compound	system	theory	remark	result
alpha-quartz SiO$_2$(0001) bearing 9.7 geminal silanol groups per square nanometer	N atom (in C12H31N4W; bonded to H, 2 C and W; donating an H bond to O) of reacted W(NtBu)2(NMe2)2 (turned into C12H31N4W (with H from the slab, on O)), coverage 0.70 per nm²	r2SCAN ΔSCF on r2SCAN+rVV10 geometries	its lab check passed, but had no case like this; other products may be lower	core-level N 1s binding energy (from the vacuum level of the adsorbate-free surface, calibrated to one measured line) 405.18 eV
(0001)-oriented β-Si$_3$N$_4$ with surface concentrations of 6.0 × 10¹⁴ NH$_2$/cm² and 6.0 × 10¹⁴ NH/cm²	N atom (in Cl3H3MoN2; bonded to 2 H and N; accepting an H bond from N, donating an H bond to Cl) of the adsorbed product of the step N-MoCl4* + N2H4 → N-MoCl3(NHNH2)* + HCl (earlier: MoCl5 binds at N-H and loses Cl as HCl), coverage 0.67 per nm²	r2SCAN ΔSCF on r2SCAN+rVV10 geometries	its lab check passed, but had no case like this; the product may have lower forms	core-level N 1s binding energy (from the vacuum level of the adsorbate-free surface, calibrated to one measured line) 403.30 eV; core-level N 1s binding-energy shift (relative to the substrate's own line) 2.88 eV; initial-state part of the N 1s shift (relative to the substrate's own line) 1.93 eV; final-state (screening) part of the N 1s shift (relative to the substrate's own line) 0.95 eV
Si(100)-2×1 surface saturated with H–Si–Si–OH dimers, all oriented the same way within a row	N atom (bonded to 3 Si of the surface) of reacted NF3 (split into N (on Si) and 3 × F (on Si)), coverage 0.85 per nm²	PBEsol ΔSCF on r2SCAN+rVV10 geometries	other products may be lower	core-level N 1s binding energy (from the vacuum level of the adsorbate-free surface, calibrated to one measured line) 401.60 eV
bare α-Al2O3(0001)	N atom (bonded to H, C and Si, and to Al of the surface; one of 2 alike) of intact adsorbed SiH2(NHtBu)2, coverage 0.73 per nm²	HSE06 ΔSCF on r2SCAN+rVV10 geometries	its lab check passed, but had no case like this; partly dissociated, with a bond stretched by over 18%; a bond of the surface opens	core-level N 1s binding energy (from the vacuum level of the adsorbate-free surface, calibrated to one measured line) 403.48 eV
clean C54-TiSi$_2$(001) slab	N atom (bonded to C and N, and to Ti of the surface) of intact adsorbed benzotriazole, coverage 0.64 per nm²	PBEsol ΔSCF on r2SCAN+rVV10 geometries	its lab check passed, but had no case like this; the thin slab distorts; the surface is metastable, as it has a lower form	core-level N 1s binding energy (from the Fermi level, calibrated to one measured line) 399.22 eV
HfO$_2$(001) (monoclinic, hydroxylated, bridging OH at 7.6 nm⁻²)	N atom (in C8H25HfN4; bonded to 2 C and Hf, and to Hf of the surface) of reacted Hf(NMe2)4 (turned into C8H25HfN4 (with H from the slab, on Hf and O)), coverage 0.95 per nm²	r2SCAN ΔSCF on r2SCAN+rVV10 geometries	its lab check passed, but had no case like this; other products may be lower	core-level N 1s binding energy (from the vacuum level of the adsorbate-free surface, calibrated to one measured line) 402.88 eV
Ru(0001)-p(2×2)-O (θ = 1/4, hcp sites)	N atom (bonded to 2 C and Si; one of 3 alike) of intact adsorbed SiH(NMe2)3, coverage 0.99 per nm²	PBEsol ΔSCF on r2SCAN+rVV10 geometries	its lab check passed, but had no case like this; at best metastable, as a reacted form is lower	core-level N 1s binding energy (from the Fermi level, calibrated to one measured line) 399.08 eV